Calculated properties

At the HSE06 hybrid DFT level, Ta2Si in I4/mcm (+2.4% uniaxial strain along [110]) shows a density of states within about 0.2 eV of the Fermi level of 0.389 states/eV per atom.
According to r2SCAN meta-GGA, Ge6SSe3Te2 in P3m1 (+3% biaxial strain in the (0001) plane, other dimensions held) has a mean electron effective mass of 0.28 m_e.
At the rSCAN level, SrN6 in Fddd shows a calculated smallest direct gap of 4.106 eV.
According to DFT (PBEsol), zinc metagermanate ilmenite (+1.5% shear strain between [1-100] and [0001]) has a calculated band gap of 2.33 eV.
At the PBEsol+DMFT level, Sc2CoAl in P4/mmm (on the lattice of Sc2CoIn) shows a largest lasting moment of a d shell in the paramagnet of 0.452 μB, a largest instantaneous moment of a d shell of 1.472 μB and a mass enhancement of the quasiparticles of 1.596.
According to BEEF-vdW, iron mononitride in I4/mmm has a transverse speed of sound in a polycrystal of 3.476 km/s and an elastic Debye temperature of 563.8 K.
At the r2SCAN meta-GGA level, La<sub>3</sub>Ag<sub>2</sub>NiSn<sub>3</sub> in P-62m shows a volume of 24.9 Å³/atom.
According to GLLB-SC, Ba<sub>2</sub>SiSe<sub>2</sub>S<sub>2</sub> in P2<sub>1</sub>/m has a calculated band gap of 4.49 eV.
At the r2SCAN meta-GGA level, Ta<sub>4</sub>Co<sub>7</sub>Ag in R-3m shows a net magnetic moment of 0.96 μB/atom.
According to DFT (PBEsol), Cd<sub>4</sub>Mg<sub>3</sub>S<sub>2</sub>Se<sub>5</sub> in R3m has a volume of 20.7 Å³/atom.
According to LAK, BiCrBr<sub>6</sub> in C2 has a hole mass (harmonic mean over directions) of 2.889 m_e and a largest spin moment on one atom of 3.008 μB.
According to PET-OMAD-S (machine-learned potential), a free-standing 2D crystal of niobium tungsten telluride (NbWTe4) (uniaxial strain of +0.5% in the sheet plane, transverse to the shortest primitive vector) has an energy relative to the unstrained cell of 0.175 meV/atom and a uniaxial stress, positive in tension of 0.301 N/m.
At the HSE06 hybrid DFT level, Mg<sub>2</sub>Sc<sub>2</sub>MnS<sub>6</sub> in C2/m shows a net magnetic moment of 0.45 μB/atom.
According to MS2, WMoCo<sub>2</sub> in P4/mmm has a formation energy of 0.05 eV/atom.
At the DFT-LDA level, MgTl<sub>2</sub>CdF<sub>6</sub> in P4/mmm (at 12 GPa) shows a calculated band gap of 3.10 eV.
According to DFT (PBEsol), CoNiSi in P6<sub>3</sub>/mmc has a formation energy of -0.53 eV/atom.